Computed values

Crystal & Space group & System & Theory & Remark & Fermi-contact hyperfine coupling a for silicon-29 [MHz] & ²⁹Si dipolar hyperfine coupling T (A∥ = a_iso + 2T) [MHz] \\
\hline
diamond cubic Si & Fd-3m & Fe on Si's site, charge +1, spin 3/2, about Cs symmetry, nucleus: Si with 3 Si at 2.33 to 2.37 Å and 1 Fe at 2.36 Å, 2.36 Å from the atom with the most spin & DD-PBE0 on HSE06 geometries & not fully relaxed; may be spin-contaminated; not a gapped ground state in this method; sensitive to the k-mesh; the isotropic part lacks core polarization & 5.29 & -1.86 \\
4H-SiC & - & F substituting for C, 4H polytype, charge +2, spin 1/2, on the quasi-cubic site of C, about Cs symmetry, nucleus: Si with 4 C at 1.88 to 1.92 Å, 2.9 Å from the atom with the most spin, mean of 2 alike & PBEsol on HSE06 geometries & this charge is never the stable one; the isotropic part lacks core polarization & -16.3 & -0.69 \\